Formula & Symmetry & Method & Result \\
\hline
Sr8AgBi5 & I-4 & r2SCAN+rVV10 & shortest Sr–Bi distance 3.33 Å; shortest Sr–Ag distance 3.44 Å \\
Cu2 Zn1 Zr1 & P6$_{3}$/mmc & r2SCAN & shortest Cu–Zn distance 2.52 Å; shortest Zr–Cu distance 2.66 Å \\